Simulation summary

We ran DFT-r2SCAN on strontium nickel bismuth antimonide (SrNi2BiSb) (P2_1/m) and found that its unscreened Drude plasma energy is 3.66 eV, its lowest unscreened intraband plasma energy over electric-field directions is 2.19 eV, its energy of the lowest-lying plasmon is 13.79 eV, its plasmonic figure of merit −ε′/ε″ at 633 nm is 0.31, its solar absorptance α_s (opaque) is 44 % and its visible light transmittance of a 10 nm film is 49 %.
We ran DFT-r2SCAN on holmium osmium silicide (Ho3Os4Si13) (Pm-3n) and found that its unscreened plasma frequency is 1.92 eV, its RMS Fermi velocity is 2.93 ×10⁵ m/s and its resistivity–mean free path product (ρλ) is 40.4 ×10⁻¹⁶ Ω m².
We ran DFT-r2SCAN on the Ba-Ag-Ga-Al compound BaAg2GaAl (Imm2) and found that its unscreened plasma frequency is 4.26 eV, its RMS Fermi velocity is 7.08 ×10⁵ m/s, its resistivity–mean free path product (ρλ) is 20.3 ×10⁻¹⁶ Ω m², its smallest principal plasma frequency is 4.01 eV, its maximum plasma frequency is 4.48 eV and its resistivity–mean free path product along the best axis is 17.4 ×10⁻¹⁶ Ω m².
When PtAsO4 (I4_1md) is calculated with DFT-r2SCAN, the magnetization M is 0.00 Bohr magnetons per atom.
We ran r2SCAN+U on scandium titanium oxide (ScTi2O5) (Cc) and found that its cell volume per atom is 11.3 A^3/atom.
When cesium rubidium fluoride (CsRb2F3) (Immm) is calculated with DFT-r2SCAN, the m_e* is 0.46 mₑ.
When YCo6Sn6 (Immm) is calculated with DFT-r2SCAN, the Y-site V_zz is -2.63 ×10²¹ V/m² and the η of the EFG at Y is 0.44.
We ran DFT-r2SCAN on sodium ruthenium hydride (Na3RuH7) (P4_2/mnm) and found that its electron occupation of the 4d subshell per ruthenium atom is 7.5, its occupied Ru 4d band center relative to the valence band maximum is -1.66 eV, its electron occupation of the 1s subshell per hydrogen atom is 1.2 and its occupied H 1s band center relative to the valence band maximum is -2.86 eV.
When C9H16N2O4S (P2_1) is calculated with r2SCAN+rVV10 shifted to the HSE06 gap, the real part of the refractive index at 589 nm with the electric field 28° off the a axis is 1.61, the refractive index for 589 nm light polarised parallel to the b-axis is 1.66 and the n at 589 nm along the indicatrix axis 26° from the crystallographic c axis is 1.70.
When Rb2MoOBr5 (I4mm) is calculated with r2SCAN+U+rVV10, the magnetization M is 0.00 Bohr magnetons per atom.
When actinium tin hydride (AcSnH) (Cmcm) is calculated with DFT-r2SCAN, the ΔH_f is -0.80 eV per atom.
We ran DFT-r2SCAN on the Sr-Mg-Ag compound Sr2Mg3Ag (R-3m) and found that its absorption cross section per particle volume (C_abs/V) for a small sphere immersed in water, 400 to 700 nm is 45 μm²/μm³ and its absorption cross section per particle volume (C_abs/V) for a small sphere immersed in water, 700 to 1350 nm is 3.6 μm²/μm³.